{"formula": "Li2MgSnSe4", "sg": "Pc", "expt.": "Li2MgSnSe4 (orthorhombic): band gap = 2.62 eV", "xc": "DFT (LDA)", "computed band gap [eV]": 1.75}
{"formula": "Ga8Al4As2BiSb9", "sg": "P3m1", "case": "middle pair", "xc": "hybrid DFT (HSE06)", "computed gap between filled and empty levels [eV]": 0.120}
{"formula": "Ca2Au3Sn2", "sg": "C2/m", "case": "V_Ca^0 defect (next to 7 Au, 1 Ca and 6 Sn), 42-atom cell", "xc": "hybrid DFT (HSE06)", "density of states within about 0.4 eV of the Fermi level [states/eV per atom]": 0.310}
{"formula": "Ca4Al2N", "sg": "I41/amd", "case": "(110) surface plane, 8.5 Å film", "xc": "DFT (r2SCAN)", "mean distance to the nearest neighbour [Å]": 2.421, "distance between the film's outermost nuclei [Å]": 7.564, "shortest distance between two atoms [Å]": 2.182}
{"formula": "MoIr2Co", "sg": "Amm2", "case": "neutral Ir vacancy (site 2 of 3), 32-atom cell", "xc": "DFT (PBEsol)", "density of states within about 0.4 eV of the Fermi level [states/eV per atom]": 0.773}
{"formula": "LuNiAl2", "sg": "Cmcm", "case": "(001) surface, 13.5 Å film", "xc": "r2SCAN+rVV10", "work function [eV]": 4.10}
{"formula": "MgAg2SnTe2Se2", "sg": "Fmm2", "xc": "hybrid DFT (HSE06)", "computed band gap [eV]": 0.70}
{"formula": "Hf2Zr4TiN7", "sg": "Cm", "case": "V_Zr^0 defect (site 4 of 4), 42-atom cell", "xc": "r2SCAN+SOC", "density of states within about 0.4 eV of the Fermi level [states/eV per atom]": 0.309}